Task: estimate the GGA-PBEsol result for Pr2O3 in P-3m1 (+1% uniaxial deformation along [0001]).
Answer: near-Fermi-level density of states (DOS, window half-width ≈ 0.2 eV) 2.266 states/eV per atom, spin polarisation of the electronic states near the Fermi level 100 %, highest spin magnetic moment among all atomic sites 1.858 Bohr magnetons, energy difference ΔE with respect to the unstrained lattice 0.470 meV/atom and longitudinal stress in uniaxial tension (+) or compression (−) 1.083 GPa